First-principles data

compound  space group  system  theory  remark  result
orthorhombic SiSe2  C2221  -  v2-sregTM  -  hole effective mass (harmonic mean over directions) 2.351 mₑ
KNiGaF6  P312  spins parallel  hybrid DFT (HSE06)  -  calculated bandgap 6.60 eV
monoclinic MoNbAs3  C2/m  -  DFT (r2SCAN)  -  atomic volume 18.5 Å³/atom
orthorhombic AlAsO4  C2221  ε_biax = -3% in the (001) plane  GLLB-SC  -  hole effective mass (harmonic mean over directions) 3.106 mₑ
CGa4Cl6O  R3m  -  r2SCAN+D3(BJ)  -  hole effective mass (harmonic mean over directions) 1.126 mₑ
tetragonal Ti2Co4ZnAl  P4/mmm  -  DFT (r2SCAN)  -  density 7.340 g/cm3; mean nearest-neighbor separation 2.490 Å; lattice constant a 3.992 Å; unit-cell parameter c 6.018 Å; average distance from the Zn site to its 8 nearest neighbors 2.518 Å
tetragonal Ta4RhNi  I422  -  HSE12s  -  atomic volume 16.1 Å³/atom
KAgPbSe2  P2/c  -  DFT-PBEsol  -  effective mass of electrons 0.51 mₑ
orthorhombic ordered NiGe1.5Si0.5  Aem2  at p = 6 GPa  DFT (r2SCAN)  -  lattice constant a 5.588 Å; b-axis length 10.57 Å; unit-cell parameter c 5.583 Å; density 7.318 g/cm3; mean nearest-neighbor separation 2.407 Å; distance from germanium to the closest atom in its first coordination shell 2.406 Å
cubic Cr4PdAlS8  F-43m  up-up-down-down spin configuration  DFT-PBEsol  -  largest local spin magnetic moment μ_spin 2.601 Bohr magnetons; ΔE relative to the FM-initialised state 36.31 meV per Cr atom; average DOS within approximately ±0.4 eV of the Fermi level 0.494 states/eV per atom
trigonal YGaN2  P3m1  -  PET-OMAD-S (machine-learned potential)  -  bulk modulus B 130 GPa
trigonal ordered Sn0.5Si0.375Ge0.125  P3m1  +1.5% biaxial strain in (0001), no Poisson relaxation  DFT-PBEsol  -  calculated bandgap 0.00 eV
tetragonal Al4NPAs2  P-4m2  -  GFN1-xTB (tight binding)  -  single-crystal elastic constant C44 30.93 GPa; ν (Hill average) 0.317; calculated Vickers hardness (empirical relation) 4.344 GPa; longitudinal wave speed cL in a polycrystal 5.653 km s⁻¹; transverse wave speed cT in a polycrystalline solid 2.927 km s⁻¹; elastic Debye temperature θD 367.4 K
chalcopyrite ZnSnP2  -  -  DFT (r2SCAN)  -  atomic volume 22.6 Å³/atom
hexagonal RbAlAsH  P63mc  -  DFT-PBEsol  without LO-TO splitting  highest-frequency Γ mode without LO–TO splitting 1643 cm⁻¹
trigonal BaAl2Zr2O8  P-3  -  DFT-PBEsol  -  atomic volume 17.6 Å³/atom
trigonal HfTiSe2Te2  P3m1  -  DFT (LDA)  doubtful: it includes the strain energy of another functional's geometry  formation enthalpy -1.01 eV/atom
trigonal SrPdPO6  P312  -  hybrid DFT (HSE06)  -  shear modulus (VRH average) 55.90 GPa; Young's modulus E in the Hill approximation 146.0 GPa; single-crystal elastic constant C11 273.8 GPa; single-crystal elastic constant C12 128.5 GPa; single-crystal elastic constant C13 63.29 GPa; single-crystal elastic constant C33 151.2 GPa
orthorhombic ordered Sc3Te0.5Se0.5  Amm2  -  hybrid DFT (HSE06)  -  atomic volume 22.5 Å³/atom
MnIrO4  P21  -  vdW-DF-cx  -  calculated bandgap 0.00 eV
tetragonal Co15AgSn4  P4/mmm  -  DFT (r2SCAN)  -  net spin moment 1.29 μB/atom
orthorhombic Au2Ag2SnBi  Cmcm  -  PET-OMat-S (machine-learned potential)  without LO-TO splitting  highest-frequency Γ mode without LO–TO splitting 150 cm⁻¹
monoclinic RhPbS  P21/c  -  DFT-PBEsol  -  spectral reflectance at 589 nm 54.19 %; index of refraction at 589 nm 4.135; imaginary refractive index (589 nm) 3.120; index of refraction at 193 nm 1.422; imaginary refractive index (193 nm) 1.813
rhombohedral BiNi2GaO6  R3  -  vdW-DF-cx+U  doubtful: the run may have ended in a false, metastable or unconverged electronic or spin state  largest local spin magnetic moment μ_spin 1.771 Bohr magnetons
monoclinic CH7P7O4  Pc  ε_biax = -1% in the (100) plane  HSE06+D3  -  calculated bandgap 1.98 eV
tetragonal Nb5Ni2  I4/mmm  at p = 16 GPa  r2SCAN+rVV10  -  atomic volume 14.7 Å³/atom
trigonal PbCdS2  P3m1  -  PET-MAD-S 1.6 (machine-learned potential)  -  formation enthalpy -0.62 eV/atom
Sc4BSb2  I4/mmm  -  hybrid DFT (HSE06)  -  average DOS within approximately ±0.2 eV of the Fermi level 0.527 states/eV per atom
triclinic C16H4Cl4N4  P-1  ε_biax = +0.5% in the (010) plane  r2SCAN+D3(BJ)  -  lattice constant a 5.780 Å; b-axis length 6.090 Å; unit-cell parameter c 10.45 Å; density 1.859 g/cm3; mean nearest-neighbor separation 1.318 Å; distance from hydrogen to the closest atom in its first coordination shell 1.081 Å
ScMn2Al4  I4/mmm  -  DFT-PBEsol  without LO-TO splitting  highest-frequency Γ mode without LO–TO splitting 405 cm⁻¹
tetragonal SrTi2HfO6  P4/mmm  -  MACE-MPA-0 (machine-learned potential)  without LO-TO splitting  highest-frequency Γ mode without LO–TO splitting 775 cm⁻¹
1T-SiTe2  -  -  r2SCAN+D4  -  spectral reflectance at 589 nm 39.07 %; index of refraction at 589 nm 3.469; imaginary refractive index (589 nm) 1.674; index of refraction at 193 nm 1.364; imaginary refractive index (193 nm) 2.228